According to optB86b-vdW on r2SCAN geometries, Y solute in IrSi [Pnma] (Δμi ≤ 0 and vacancy E_f ≥ 0 as the only bounds on the rich limits, no limits from other compounds) (remark: the same calculation in r2SCAN missed its lab check; this route is in doubt) has an activation energy for Ir-vacancy-mediated diffusion at equilibrium under Ir-rich conditions, referenced to the most stable site of 3.95 eV and an equilibrium activation energy Q for diffusion via Ir vacancies in the Si-rich limit, measured from its lowest-energy site of 2.06 eV.

According to RPBE on r2SCAN geometries, Pd solute in IrO2 [P42/mnm] (Δμi ≤ 0 and vacancy E_f ≥ 0 as the only bounds on the rich limits, no limits from other compounds) (remark: the same calculation in r2SCAN missed its lab check; this route is in doubt) has an activation energy for Ir-vacancy-mediated diffusion at equilibrium under Ir-rich conditions, referenced to the most stable site of 6.01 eV and an equilibrium activation energy Q for diffusion via Ir vacancies in the O-rich limit, measured from its lowest-energy site of 4.18 eV.